Simulation summary

PBE0-D3(BJ) gives gaseous ScCp2(NEtMe) a shortest Sc-C distance (centre to ligand) of 2.474 Å, a longest Sc-C distance (centre to ligand) of 2.507 Å, a Sc-N distance (centre to ligand) of 2.041 Å, an intrinsic atomic orbital charge on the central Sc of 1.30 e and a Bader charge on the central Sc of 1.86 e.

ωB97X-D3(BJ) predicts that gaseous Sc(MeCp)2⁺ (singlet, cation of: bis(methylcyclopentadienyl)scandium) has a shortest Sc-C distance (center to ligand) of 2.375 Å, a longest Sc-C distance (center to ligand) of 2.417 Å and a MeCp-Sc-MeCp angle of 145 degrees.